First-principles data

Crystal & Space group & System & Functional & Remark & Result & experiment \\
\hline
hafnium niobium tungsten nitride HfNb₂WN₄ & Pmm2 & - & HSE06 hybrid DFT & doubtful: it includes the strain energy of another functional's geometry & formation energy -1.08 eV atom⁻¹ & - \\
lithium strontium silver oxide LiSr₂AgO₄ & P4/mmm & uniaxial strain ε = -1.5% along [001] & rVV10 & - & lowest ω_opt(Γ) (< 0 if imaginary) 104.3 1/cm & - \\
yttrium tungsten nitride YWN₃ & Pm & - & DFT (PBEsol) & - & calculated energy gap 0.69 eV & - \\
ordered Mg₀.₅Cd₀.₂₅Hg₀.₂₅Se & I4̄ & - & HISS+SOC & - & calculated min. direct gap 2.349 eV & - \\
Ga₆PNSb₄ & C222 & - & optB88-vdW & - & near-Fermi-level density of states (DOS, window half-width ≈ 0.4 eV) 0.201 states/eV per atom & - \\
yttrium zinc nickel germanide YZnNiGe₂ & I4̄m2 & - & SevenNet-0 (machine-learned potential) & - & formation energy -0.55 eV atom⁻¹ & - \\
terbium ruthenium boride TbRu₂B₂ & I4/mmm & - & r2SCAN meta-GGA & - & net spin moment 1.24 Bohr magnetons per atom & - \\
bismuth rhodium chloride BiRhCl₆ & C2 & - & PET-MAD-S 1.6+D3(BJ) (machine-learned potential) & without LO-TO splitting & ω_max(Γ) 317 1/cm & - \\
infinite-layer CaFeO₂ & P4/mmm & - & MACE-MPA-0 (machine-learned potential) & - & lowest ω_opt(Γ) (< 0 if imaginary) 17.93 1/cm & - \\
Sn₃Te₅Se & R3 & - & rVV10 & - & density 6.238 g/cm³; avg. NN distance rNN 3.000 Å; unit-cell parameter a 7.605 Å; cell length c 17.11 Å; avg. NN distance at the Sn site (6 neighbors) 3.079 Å & - \\
Li₂TlSbO₄ & I4̄2m & - & HSE06 hybrid DFT & - & bulk modulus 52 GPa & - \\
ScTi & Pmma & - & RPA@r²SCAN & - & enthalpy of mixing ΔH_mix with respect to pure P63/mmc titanium and P63/mmc scandium 69.89 meV per atom & - \\
lanthanum scandium sulfide La₃ScS₆ & P3m1 & - & DFT (PBEsol) & - & reciprocal of the direction-averaged inverse hole effective mass 0.561 m_0; Hill-averaged shear modulus GH 15.86 GPa; VRH Young's modulus 44.08 GPa; C11 97.88 GPa; C12 73.68 GPa & - \\
CaInSnH & P3m1 & - & DFT (PBEsol) & - & lowest ω_opt(Γ) (< 0 if imaginary) 105.1 1/cm & - \\
Sc2RuZn2 & I4/mmm & - & DFT (PBEsol) & doubtful & near-Fermi-level density of states (DOS, window half-width ≈ 0.2 eV) 0.315 states/eV per atom & - \\
MgHg₂SSe₂ & P3m1 & - & DFT (PBEsol) & - & lowest ω_opt(Γ) (< 0 if imaginary) -77.08 1/cm & - \\
CaMgLi intermetallic & I4mm & - & DFT (PBEsol) & - & product of resistivity and electron mean free path, averaged over directions 13.52 10⁻¹⁶ Ω m²; bulk resistivity × MFP, basal plane 13.53 10⁻¹⁶ Ω m²; ρ × λ parallel to the c axis 13.48 10⁻¹⁶ Ω m²; Hill-averaged Poisson ratio 0.253; vL (polycrystal) 5.188 km/s; aggregate shear-wave velocity VS 2.985 km/s & - \\
BaSrCuZn intermetallic & R3m & - & r²SCAN+D3(BJ)-ATM & - & formation energy -0.10 eV atom⁻¹ & - \\
lanthanum nickel manganese germanide LaNiMnGe₂ & F222 & - & DFT (PBEsol) & - & cell volume per atom 17.5 Å³ per atom & - \\
PtCoO₂ delafossite & - & - & DFT (PBEsol) & without LO-TO splitting & ω_max(Γ) 707 1/cm & highest zone-centre phonon = 728 cm⁻¹ (delafossite, A1g, highest of Raman-active modes only, Raman scattering) \\
strontium tin oxide SrSn₃O₄ & P6̄2c & - & DFT (PBEsol) & without LO-TO splitting & ω_max(Γ) 628 1/cm & - \\
Si₂S₃O & C2 & - & DFT (PBEsol) & - & direction-averaged optical dielectric constant 4.585; directionally averaged long-wavelength refractive index 2.141 & - \\
ordered Ba₀.₂₅Sr₀.₇₅LiSb & C2/m & - & DFT (PBEsol) & - & bulk modulus 35 GPa & - \\
LuTaO4 & P2/c & +2.4% uniaxial strain along [010], other dimensions held & HSE06+BSE & doubtful & binding energy Eb of the lowest-energy direct exciton 1.069 eV; energy of the lowest optically active exciton 5.158 eV; refractive index at 589 nm including excitonic effects 2.174 & - \\